Simulation summary

r2SCAN run on Ca2PdPt4Si3 (space group P-4m2) finished: cell volume per atom = 17.7 Å³ per atom
r2SCAN run on rhombohedral Ba2Mg6AgAl (space group No. 166) finished: plasma energy = 2.80 eV, root mean square (RMS) electron velocity on the Fermi surface = 4.38 ×10⁵ m/s, product of electrical resistivity ρ and carrier mean free path λ = 28.2 ×10⁻¹⁶ Ω m², ωp,min = 2.09 eV, maximum Drude plasma frequency = 3.10 eV, product of bulk resistivity and mean free path (ρ0λ) along the optimal axis = 23.6 ×10⁻¹⁶ Ω m²
r²SCAN+rVV10 run on monoclinic NaAgS5 (space group No. 13) finished: electron density-of-states effective mass = 0.71 m0, Nc at 300 K = 1.5e+19 cm^-3, spacing of the two lowest CBs = 0.46 eV, hole eff. mass = 1.7 m0, effective hole mass for density of states calculations = 2.4 m0, 300 K effective density of valence-band states NV = 9.5e+19 cm^-3
r2SCAN run on rhombohedral Hf2ZrCu9 (space group No. 166) finished: saturation magnetization = 0.067 T, spin polarization at the Fermi level = -9 %
r²SCAN+rVV10 shifted to the HSE06 gap run on monoclinic K2Ce2US6 (space group No. 12) finished: RI (long-wavelength limit) = 2.01, high-frequency dielectric constant = 4.05, real refractive index (589 nm) = 2.08, long-wavelength birefringence = 0.190, refractive-index anisotropy at 589 nm = 0.247, Abbe's number = 14
r²SCAN+U run on trigonal Cs2PuCl6 (space group No. 164) finished: site-projected magnetic moment of Pu = 3.86 μB
r2SCAN run on tetragonal CuMg4O5 (space group No. 139) finished: B/G = 1.50, longitudinal sound velocity = 8.71 km/s, transverse wave speed cT = 5.18 km/s, average sound speed v_avg = 5.73 km/s, Debye temperature = 811 K, minimum lattice thermal conductivity = 2.4 W/m·K
HSE06 run on rhombohedral Cs2Co3CrF12 (space group No. 166) finished: computed single-spin-channel band gap = 6.47 eV
r2SCAN run on tetragonal Rh2FeAl (space group No. 123) finished: number of 4d electrons per rhodium atom in filled states = 8.5, normalized first moment of the occupied Rh 4d projected density of states about EF = -3.40 eV, number of 3d electrons per iron atom in filled states = 6.4, normalized first moment of the occupied Fe 3d projected density of states about EF = -4.12 eV, number of 3p electrons per aluminum atom in filled states = 2.2, normalized first moment of the occupied Al 3p projected density of states about EF = -4.53 eV
r²SCAN+rVV10 run on RbCdBrCl2 (space group P4/mmm) finished: average electron effective mass = 0.25 m0
r²SCAN+rVV10 run on rhombohedral SbI3 (space group R-3) finished: band-gap shift per unit pressure = -111 meV/GPa, computed V(dE_g/dV) = 1.43 eV, computed dE_g^dir/d ln V = 0.82 eV, K = 12.9 GPa
r²SCAN+rVV10 run on monoclinic LiPaI4 (space group No. 12) finished: in-plane effective mass of holes = 2.9 m0, effective hole mass for density of states calculations = 6.7 m0, 300 K effective density of valence-band states NV = 4.3e+20 cm^-3, energy offset ΔE to the next same-spin valence band = 0.02 eV, energy offset to the valence-band maximum of the other spin channel = 2.28 eV
r²SCAN+rVV10 run on orthorhombic Cs2Pb2I5Br (space group No. 38) finished: EFG Vzz (Pb) = -3.54 ×10²¹ V/m², Pb-site field-gradient asymmetry parameter = 0.03, EFG Vzz (Br) = 18.0 ×10²¹ V/m², Br-site field-gradient asymmetry parameter = 0.20, magnitude of the Br quadrupole coupling constant = 135 MHz, highest Br NQR frequency = 67.8 MHz
r2SCAN run on tetragonal VNi4Pd3 (space group No. 139) finished: product of resistivity and electron mean free path along the least favourable axis = 15.2 ×10⁻¹⁶ Ω m², current spin polarization = 7 %
r2SCAN run on orthorhombic Y3NiRu (space group No. 59), 99Ru Mössbauer spectroscopy finished: isomer shift at Ru nuclei with respect to a metallic Ru absorber = 0.15 mm/s, e²qQ for Ru = 0.48 mm/s, EFG Vzz (Ru) = 6.21 ×10²¹ V/m², Ru-site field-gradient asymmetry parameter = 0.47
r2SCAN run on hexagonal PdZn2In (space group No. 194) finished: enthalpy of formation = -0.25 eV atom⁻¹
r²SCAN+rVV10 shifted to the HSE06 gap run on triclinic C11H12ClF3N2O2RuS (space group No. 2) finished: n (λ = 589 nm, E at 41° to b) = 1.71, refractive index n at 34° from [100] (λ = 589 nm) = 1.73, RI at 589 nm (53° from the c axis) = 1.85
r2SCAN run on rhombohedral Ce2YNi2Si2 (space group No. 166) finished: cell volume per atom = 18.6 Å³ per atom
r2SCAN run on tetragonal HfZr2Zn2 (space group No. 127) finished: number of 5d electrons per hafnium atom in filled states = 3.0, normalized first moment of the occupied Hf 5d projected density of states about EF = -1.22 eV, number of 4d electrons per zirconium atom in filled states = 3.4, normalized first moment of the occupied Zr 4d projected density of states about EF = -1.38 eV, number of 3d electrons per zinc atom in filled states = 9.9, normalized first moment of the occupied Zn 3d projected density of states about EF = -7.10 eV
r²SCAN+rVV10 run on RbFePuS3 (space group P21/m) finished: magnetization M = 0.17 μB/atom
r2SCAN run on orthorhombic La6InGa2 (space group No. 71) finished: number of 5d electrons per lanthanum atom in filled states = 2.1, normalized first moment of the occupied La 5d projected density of states about EF = -1.15 eV, number of 4f electrons per lanthanum atom in filled states = 0.1, normalized first moment of the occupied La 4f projected density of states about EF = -0.76 eV, number of 5s electrons per indium atom in filled states = 1.2, normalized first moment of the occupied In 5s projected density of states about EF = -5.24 eV
r2SCAN run on cubic CrFeAs (space group No. 216) (remark: metallic, and in good metals electrons carry most of the heat) finished: B/G = 1.51, longitudinal sound velocity = 4.59 km/s, transverse wave speed cT = 2.73 km/s, average sound speed v_avg = 3.02 km/s, Debye temperature = 363 K, minimum lattice thermal conductivity = 0.91 W/m·K
r2SCAN run on monoclinic Th2Re2Si2C (space group No. 12) finished: imaginary part of the dielectric constant due to interband transitions at 0.5 eV = 22, imaginary part of the dielectric constant due to interband transitions at 0.75 eV = 17, imaginary part of the dielectric constant due to interband transitions at 1 eV = 27, imaginary part of the dielectric constant due to interband transitions at 1.25 eV = 25, imaginary part of the dielectric constant due to interband transitions at 1.5 eV = 24, imaginary part of the dielectric constant due to interband transitions at 2 eV = 19
r2SCAN run on tetragonal CaAl12 (space group No. 139) finished: average Bader volume per Ca atom = 14.3 Å3, average Bader volume per Al atom = 17.9 Å3